Calculations on RhRuZr4(101) surface (P4/mmm) (15.6-Å-thick slab) with HSE yield a calculated energy gap of 0.00 eV.
Calculations on a Mn(Ti) center in alpha-PbO2-type titanium dioxide (1 out of 8) with r²SCAN yield a unit-cell parameter a of 4.517 angstrom, a unit-cell parameter b of 5.473 angstrom, a c of 4.889 angstrom, a mean dopant-site bond length (CN = 6) of 1.908 angstrom and a lattice volume change on a per-atom basis of -1.464 %.